1. Cu substituting for Al at the coincidence interface of Al-terminated θ-CuAl2(001) with O-terminated α-quartz SiO2(0001), 1 antisite/1.08 nm², 3:5 surface-cell match, twist angle 15°, strain in SiO2 of 3.5% and -0.4%: RPBE (remark: not checked against measurements; an idealized interface, with no sites tried inside the SiO2; the partner has distorted; a lower structure may exist) segregation energy at the most stable site, relative to a substitutional site in bulk CuAl2 (negative = favorable segregation) -0.48 eV
2. glassy InGaZnO4, O atom (bonded to 3 In and 1 Zn; 2.53 Å from the defect) at an O vacancy holding one H (charge -1; as H on metal; the missing O was bonded to 3 In and 1 Zn; nearest metals Zn at 1.7 Å, In at 2.0 Å, In at 2.3 Å, In at 2.3 Å and Zn at 3.0 Å): LAK on r2SCAN geometries (remark: such values missed their lab check; a learned potential made the glass; it may ionize in a larger cell; metals trap two of the electrons, and in HSE06 such forms are almost never as stable as charge +1; the sign means little, as η is near 1) ¹⁷O quadrupolar coupling constant C_Q 1.67 MHz
3. bare Ru(0001) slab, reaction Ru(tmm)(CO)3 → Ru(tmm)(CO)2* + CO* (Ru(tmm)(CO)3 = tricarbonyl(trimethylenemethane)ruthenium) at a full inhibitor layer of pentanenitrile (bound by BuCN → C5H8N* + ½ H2; 2.5 per nm²), 1.57 nm² periodic slab, gas held at 10 Pa: transition-state theory on r2SCAN+rVV10 (remark: not checked against measurements; from a constrained structure, not a true saddle; the inhibitors move aside, over an unknown barrier; the top may be a constrained point on the way into the layer; with estimated vibrations) Arrhenius activation energy of the reaction from the adsorbed state at 250 °C 0.76 eV, log₁₀ of the Arrhenius prefactor for the surface reaction starting from the adsorbed state, in s⁻¹, at 250 °C 12.8, log10(k/s⁻¹) from the adsorbed state at 250 °C 5.5, base-10 logarithm of the reverse rate coefficient in s⁻¹ at 250 °C 1.9, log10 of the forward rate per site in s⁻¹ at 250 °C, ignoring the reverse reaction -2.0
4. unsupported (010) nanosheet comprising 4 cationic layers of orthorhombic Pca21-ZrO2, c as the polar axis, unpassivated: HSE06 on r2SCAN+rVV10 geometries (remark: not checked against measurements; the k-mesh can miss a band edge) mean electron affinity χ of the two faces, referenced to the bulk conduction band minimum 2.89 eV
5. the gas-phase ligand exchange NbBr5 + Al(CH3)3 → Nb(CH3)Br4 + Al(CH3)2Br: ωB97M-V//ωB97X-D3(BJ) (remark: not checked against measurements; one step's saddle wasn't found in DFT) enthalpy of the singlet transition state for step 2 of 2 relative to the separated reactants at 298 K -67.4 kJ/mol
6. the gas-phase dissociative electron attachment e⁻ + ReO2Cl3 → ReOCl3 + O⁻: ωB97M-V//ωB97X-D3(BJ) (remark: not checked against measurements) minimum energy thermochemically required for the reaction at 0 K 2.73 eV
7. VSi2 in P6222: PBEsol on rescaled r2SCAN geometries bulk density of states at the Fermi energy 0.719 states/(eV atom)
8. formation of [PtCl3(H2O)]⁻ from [PtCl2(H2O)2] and Cl⁻ in water with release of H2O: ωB97M-V/SMD//B3LYP-D4 with 12 explicit outer waters (remark: this method missed its lab check; the method's mean absolute error on like measurements is 1.8 log units) log10 K_assoc at T = 25 °C 3.8, standard-state reaction Gibbs free energy (25 °C) -21.4 kJ/mol
9. fluorinated β-Ga2O3(010), with 11.6 F per nm², reaction Ga(CH3CN)* + 3 F* → Ga vacancy + GaF3(CH3CN)(g) at a top Ga atom (originally bonded to 3 F and 2 O), 1.37 nm² cell: r2SCAN+rVV10 (remark: not checked against measurements; the surface is metastable, as it has a lower form) energy to desorb the etch product 5.25 eV
10. gas-phase reaction AsMe2(SH) → AsMe2 + SH: a collision-limit estimate on ωB97M(2)//PBE0-D3(BJ) (remark: not checked against measurements) log10 k∞ (s⁻¹), upper bound, 200 °C -12.7, log10 k∞ (s⁻¹), upper bound, 300 °C -7.4, log10 k∞ (s⁻¹), upper bound, 400 °C -3.7
11. SiO2 on (1-100) 4H-SiC, C dangling bond (backed by three Si) (charge 0; spin moment 1 μB; 0.4 Å into the 4H-SiC from the interface; nearest its centre are C at 0.0 Å, Si at 1.8 Å and Si at 1.8 Å) in a stack: PBEsol on HSE06 geometries (remark: atoms' shifts narrowly missed their lab check; one small model of the interface) defect-induced initial-state C 1s core-level shift for one atom 0.0 Å from the defect center 0.51 eV, initial-state contribution to the defect-induced Si 2p binding-energy shift ΔEB, averaged over 2 atoms at a distance of 1.8 Å from the defect center -0.06 eV, defect-induced initial-state Si 2p core-level shift for one atom 1.9 Å from the defect center -0.05 eV, defect-induced initial-state O 1s core-level shift for one atom 2.9 Å from the defect center 0.02 eV, defect-induced C 1s XPS binding energy shift in the initial-state approximation for the one atom of the lower-valued of 2 types located 2.9 Å from the center of the defect 0.00 eV, defect-induced C 1s core-level binding energy shift (initial-state approximation, single atom at 2.9 Å from the defect centre, higher-valued of 2 groups there) 0.07 eV
12. F-doped amorphous In-Ga-O (one F_O, In:Ga = 1:2), O position with first-shell Ga at 1.89, 2.10 Å and In at 2.21, 2.24 Å in the undefected host, EF at the CB minimum, (1/2)F2 and (1/2)O2 as energy references: HSE06 hybrid DFT (remark: a learned potential made the glass; not checked against measurements; one site in one model; includes a lasting rearrangement of the glass) E_f (q = -1) 0.43 eV